First-principles data

According to DFT (LDA), monolayer α-In2Se3 (at +2% biaxial strain, in a form with sixfold metals and the middle anion moved along a lattice vector, on the polar form's lattice) (remark: not checked against measurements) has an energy relative to the polar form of 33.32 meV per 5-atom cell.